First-principles data

[HSE06 ΔSCF on r2SCAN geometries] amorphous Ga-Zn oxide (Ga:Zn = 5:1), O atom (neighbours Ga at 1.90 Å (which has 4 O), Ga at 1.90 Å (5 O), Ga at 2.12 Å (5 O), Zn at 2.14 Å (4 O); 3.09 Å from the defect) at an O vacancy (charge +2; the missing O was bonded to 3 Ga and 1 Zn; nearest metals Ga at 2.1 Å, Ga at 2.3 Å, Ga at 2.8 Å, Zn at 2.9 Å and Ga at 3.1 Å) (remark: not checked against measurements; a learned potential made the glass; includes a lasting rearrangement of the glass; without the cell's charged background, about 0.2 eV higher per unit of positive charge): core-level O 1s binding-energy shift (relative to its element's mean in the defect-free film) = 0.35 eV
[r2SCAN ΔSCF] ZrHfO4 (space group Pc), Al on the Hf site (AlHf), polar orthorhombic phase, Hf and Zr in alternate (001) planes, charge -1, atom: O with 1 Hf at 2.01 Å and 2 Zr at 2.02 to 2.13 Å, 2.8 Å from the defect (remark: such values missed their lab check): core-level O 1s binding-energy shift (relative to the same site in the perfect crystal) = -0.67 eV, core-level O 1s binding-energy shift (relative to the mean over O's sites in the perfect crystal) = -0.45 eV, initial-state part of the O 1s shift (relative to the same site in the perfect crystal) = -0.69 eV, final-state (screening) part of the O 1s shift (relative to the same site in the perfect crystal) = 0.02 eV
[r2SCAN ΔSCF on HSE06 geometries] SiO2 on Si(001) (model 2), O atom (bonded to 2 Si at 1.62 Å with an angle of 139°; 5.4 Å into the amorphous SiO2 from the interface) in a stack (remark: atoms' shifts narrowly missed their lab check; one small model of the interface): core-level O 1s binding-energy shift (relative to the mean line inside the amorphous SiO2) = 0.07 eV
[r2SCAN ΔSCF on r2SCAN+rVV10 geometries] bare Pnma-NiSi(010) (shortest cell edge along b), O atom (bonded to H, and to Si of the surface) of intact adsorbed OH, surface concentration Γ = 0.89 nm⁻² (remark: not checked against measurements; the thin slab distorts; the surface is metastable, as it has a lower form): core-level O 1s binding-energy shift (relative to O bonded to 2 H in gaseous H2O, after adding the adsorbate-free surface's work function) = -3.70 eV, initial-state part of the O 1s shift (relative to O bonded to 2 H in gaseous H2O, after adding the adsorbate-free surface's work function) = 0.47 eV, final-state (screening) part of the O 1s shift (relative to O bonded to 2 H in gaseous H2O, after adding the adsorbate-free surface's work function) = -4.17 eV
[PBEsol ΔSCF on r2SCAN+rVV10 geometries] clean Rh(111) surface, O atom (bonded to C) of intact adsorbed COS, surface concentration Γ = 1.01 nm⁻² (remark: not checked against measurements; at best metastable, as a reacted form is lower): core-level O 1s binding-energy shift (relative to O bonded to C in gaseous COS, after adding the adsorbate-free surface's work function) = -2.60 eV
[HSE06 ΔSCF on r2SCAN geometries] amorphous phase of In-Ga-Zn-O with 2:1:1 cation stoichiometry, O atom (of a hydroxyl; neighbours Zn at 1.94 Å (which has 4 O), Zn at 2.10 Å (5 O), In at 2.21 Å (5 O); H at 1.060 Å; 1.06 Å from the defect) at interstitial H (charge -1; as a hydroxyl; nearest metals Zn at 2.1 Å, Zn at 2.3 Å, Ga at 2.3 Å, In at 2.7 Å and In at 3.0 Å) (remark: a learned potential made the glass; it may ionize in a larger cell; metals trap two of the electrons, and in HSE06 such forms are almost never as stable as charge +1; without the cell's charged background, about 0.2 eV higher per unit of positive charge): core-level O 1s binding-energy shift (relative to its element's mean in the defect-free film) = 0.00 eV
[r2SCAN ΔSCF on HSE06 geometries] amorphous Al2O3 film on amorphous InGaZn4O7, O atom (bonded to 1 H at 0.96 Å, 1 Al at 1.90 Å and 1 In at 2.26 Å; bonded to the added H; 1.2 Å into the amorphous Al2O3 from the interface) at an O vacancy with added 2 H (charge +2; 0.1 Å into the amorphous Al2O3 from the interface) in a stack (remark: atoms' shifts narrowly missed their lab check; one small model of the interface; includes a wider rearrangement of the stack; atoms move off their sites): core-level O 1s binding-energy shift (relative to the same atom without the defect) = 1.83 eV
[LAK ΔSCF on r2SCAN geometries] InGaZnO4 with an amorphous structure, O atom (neighbours Ga at 1.84 Å (which has 4 O), Ga at 1.87 Å (5 O), In at 2.09 Å (5 O); 2.75 Å from the defect) at an O vacancy holding one H (charge +1; as H on metal; the missing O was bonded to 1 In, 1 Ga and 1 Zn; nearest metals Ga at 2.0 Å, In at 2.3 Å, Zn at 2.5 Å, Ga at 2.8 Å and Ga at 3.2 Å) (remark: not checked against measurements; a learned potential made the glass; without the cell's charged background, about 0.2 eV higher per unit of positive charge): core-level O 1s binding-energy shift (relative to its element's mean in the defect-free film) = 0.35 eV